With optB86b-vdW, we obtain for Ti₂Nb₂WRu₃ (I4mm) (remark: doubtful: it includes the strain energy of another functional's geometry) an energy relative to the P4mm ordering with 17% unlike pairs of -16.72 meV per atom.